{"formula": "trigonal MoReS₃Se", "sg": "P3m1", "xc": "PBE+D3(BJ)", "N(E) within ~0.2 eV of EF [states/eV per atom]": 0.502, "near-EF spin polarization [%]": 15.99, "maximum spin magnetic moment on a single atom [Bohr magnetons]": 0.403}
{"formula": "orthorhombic Ga₂Sb₃N₄As", "sg": "Imm2", "xc": "rVV10", "remark": "doubtful", "N(E) within ~0.2 eV of EF [states/eV per atom]": 0.248}